Simulation summary

Task: estimate the DFT (r2SCAN) result for AgZn3InS5 in P1, #1.
Answer: max. thickness-shear k² 1.6 %, highest transverse thin-film piezoelectric coefficient e31,f 0.29 C/m2 and max. energy harvesting FoM 1.0 GPa

Q: What does DFT (r2SCAN) give for hexagonal ZrO in P-62m, #189?
A: The mean coefficient of linear thermal expansion at 100 K is 2.0 10⁻⁶/K, the mean coefficient of linear thermal expansion at 200 K is 4.9 10⁻⁶/K, the mean coefficient of linear thermal expansion at 300 K is 6.4 10⁻⁶/K, the mean coefficient of linear thermal expansion at 400 K is 7.1 10⁻⁶/K, the mean coefficient of linear thermal expansion at 500 K is 7.5 10⁻⁶/K and the mean coefficient of linear thermal expansion at 700 K is 7.8 10⁻⁶/K.

Q: What does HSE06 + spin-orbit coupling give for holes in the valence band of CsTa(PO4)2 in C2/m, #12 (remark: The holes are so heavy that they may hop rather than move in bands, which the calculation assumes)?
A: The thermopower at 900 K for a doping level of 1e+18 cm⁻³ is 832 μV/K, the thermopower at 900 K for a doping level of 1e+19 cm⁻³ is 634 μV/K, the thermopower at 900 K for a doping level of 1e+20 cm⁻³ is 435 μV/K and the thermopower at 900 K for a doping level of 1e+21 cm⁻³ is 240 μV/K.

Q: What does DFT (r2SCAN) give for defect chalcopyrite ZnGa2S4 in I-4, #82?
A: The powder d_eff is 13.5 pm/V, the max. d_SHG (all polarizations parallel) is 18.5 pm/V and the Miller δ is 0.148 pm/V.

Task: estimate the DFT (r2SCAN) result for Ag2CrF8 in P-1, #2.
Answer: atomic volume 12.7 Å3/atom

Task: estimate the DFT (r2SCAN) result for MgTi2O2(PO4)2 in P2_1/c, #14.
Answer: low-frequency dielectric constant 10.9

Task: estimate the DFT (r2SCAN) result for CsCl-type ZrRu.
Answer: first moment of the normalized zirconium partial phonon density of states 180 cm⁻¹ and first moment of the normalized ruthenium partial phonon density of states 165 cm⁻¹

Task: estimate the HSE06 + spin-orbit coupling result for conduction electrons in AgAuCl4 in C2/c, #15.
Answer: maximum PF/τ at 300 K 5.2 ×10¹⁰ W/(m K² s), maximum PF/τ at 600 K 11 ×10¹⁰ W/(m K² s) and maximum PF/τ at 900 K 15 ×10¹⁰ W/(m K² s)